Crystal & Case & Theory & Remark & Ru-Cl separation at the saddle point (bond formed in the reaction) [Å] & Ru–Cl separation at the saddle point (shortest of 3 bonds broken in the reaction) [Å] & Ru–Cl separation at the saddle point (longest of 3 bonds broken in the reaction) [Å] & Lower bound on the imaginary frequency of the transition state [cm-1] \\
\hline
Ru(0001) whose terrace holds 1.0 Cl atoms per nm² & etch step *RuO3 + *Cl → RuO3Cl(g) (the Ru is an adatom, and takes Cl from the terrace), 1.01 nm² cell & r²SCAN+rVV10 & a structure isn't fully relaxed & 2.77 & 2.47 & 2.78 & 57 \\